Computed values

dicobalt boride (Co₂B) in Fddd, no. 70, (010) surface plane, Co termination above Co₂B₂
functional: r2SCAN
out-of-plane displacement of outer cobalt atoms (positive away from the slab centre): -0.17 Å

Ba₂MgBi₂ in Cmc2₁, no. 36, barium-site lanthanum (La_Ba), at (0, 0.03, 0) on Wyckoff site 4a, growth optimized to form this defect
functional: r²SCAN+rVV10 with HSE06 band edges
remark: further charges may be stable
defect formation energy at the valence band maximum (q = +1): -0.53 eV
defect formation energy at the valence band maximum (q = 0): 0.41 eV